Calculated properties

Crystal; Symmetry; System; Functional; Remark; Surface energy per unit area [J/m2]; experiment
Hf3CN2(10-10) surface; P-3m1, No. 164; 8.3 Å film; PET-OMat-S (machine-learned potential); -; 2.5; -
PtNiGeSi(110) surface; P4mm, No. 99; 7.1 Å film; DFT-LDA; doubtful: it includes the strain energy of another functional's geometry; 1.1; -
TiAl2; I41/amd; (001) surface, 18.1 Å film; DFT (PBEsol); -; 1.8; -
ordered Si0.5Ge0.5O2(100) surface; P-421m, No. 113; 6.5 Å film; PBE+D3(BJ); doubtful: it includes the strain energy of another functional's geometry; 1.2; -
low cristobalite (SiO2); -; (100) slab, 5.1 Å film; rigid-ion Morse (force field); -; 1.8; SiO2 (amorphous): mean surface energy 0.26 J/m² (296 K, total surface energy (enthalpy), heat of solution)
GeO2; P43212; (100) surface, 10.0 Å film; PET-OMat-S (machine-learned potential); -; 0.5; -
ScAl2P3 (scandium aluminum phosphide); P-6m2, No. 187; (11-20) slab, 3.6 Å film; DFT (PBEsol); -; 0.8; -
In2O3 (indium oxide); C2/m, No. 12; (100) slab, 17.4 Å film; WC; doubtful: it includes the strain energy of another functional's geometry; 0.9; -
Pt-Cu compound PtCu; R-3m, No. 166; (10-11) slab, 9.2 Å film; DFT-LDA; -; 2.2; -
PbGe3; P3m1; (11-20) surface, 6.3 Å film; DFT (PBEsol); -; 0.6; -
tetragonal CsO2; I4/mmm; (001) surface, 14.3 Å film; r2SCAN meta-GGA; doubtful: it includes the strain energy of another functional's geometry; 0.1; -
Fe; Fm-3m; (001) surface, 13.6 Å film; DFT (PBEsol); doubtful; 3.8; Fe (phase not stated): mean surface energy 2.1 J/m² (generally measured just below melting point)
PtHgPb4; I422; (100) surface, 15.1 Å film; revPBE; doubtful: it includes the strain energy of another functional's geometry; 0.3; -
BiAlO3 (bismuth aluminum oxide); C2/m, No. 12; (100) slab, 11.8 Å film; revTPSS; doubtful: it includes the strain energy of another functional's geometry; 0.2; -
bct Sn(110) surface; I4/mmm, No. 139; 5.0 Å film; DFT-LDA; doubtful; 0.4; Sn (I41/amd): mean surface energy 0.68 J/m² (polycrystal)
ordered Zr0.5Ti0.5N(10-10) surface; R-3m, No. 166; 3.6 Å film; PET-OMat-S (machine-learned potential); -; 2.3; -
CsMoFeP2; I-4m2; (100) surface, 3.9 Å film; DFT (PBE); doubtful; 0.9; -
MnAu2; I4/mmm; (001) surface, 8.6 Å film; DFT (PBEsol); -; 1.6; -
ScTaC2 (scandium tantalum carbide); R-3m, No. 166; (11-20) slab, 7.9 Å film; PET-MAD-S 1.6 (machine-learned potential); -; 3.4; -
rutile VO2(100) surface; P42/mnm, No. 136; 6.9 Å film; PBE+U; doubtful: it includes the strain energy of another functional's geometry; 0.7; -
In(001) surface; Im-3m, No. 229; 5.6 Å film; r2SCAN+D4; -; 0.5; In (I4/mmm): mean surface energy 0.63 J/m² (generally measured just below the melting point)
Ru-Fe-Ni compound RuFe2Ni; P4/mmm, No. 123; (110) slab, 8.4 Å film; MACE-MPA-0 (machine-learned potential); -; 2.0; -
MnP-type CrP(100) surface; -; 10.7 Å film; DFT-LDA; doubtful: it includes the strain energy of another functional's geometry; 3.2; -
Ga3P2As; P3m1; (11-20) surface, 7.8 Å film; PET-OMat-S (machine-learned potential); -; 0.6; -